Task: estimate the r2SCAN result for B2 CuZr (uniaxial strain ∥ [110]: +0.5%).
Answer: mean density of states in a window of roughly ±0.2 eV centred on E_F 1.387 states/eV per atom, mean carrier speed at the Fermi energy 2.912 10⁵ m/s, strain energy 0.159 meV/atom and uniaxial stress (+ tensile, − compressive) 0.291 GPa

Q: What does AM05 give for WMoN2 (Pmm2) (+6.75% shear strain between [010] and [100])?
A: The mean density of states in a window of roughly ±0.2 eV centred on E_F is 0.528 states/eV per atom, the mean carrier speed at the Fermi energy is 5.229 10⁵ m/s, the strain energy is 19.28 meV/atom and the shearing stress (τ) is 8.783 GPa.